First-principles data

At the r²SCAN level, Pd6Au3Ga (P21/m, monoclinic) shows a formation energy of -0.26 eV per atom. According to r²SCAN, Mn2Ge (Pnma) has a formation energy of -0.17 eV per atom.